DFT results

Calculations on trigonal Al3 Cu2 (space group P-3m1, No. 164) with BEEF-vdW yield a density of states within about 0.4 eV of the Fermi level of 0.285 states/eV per atom.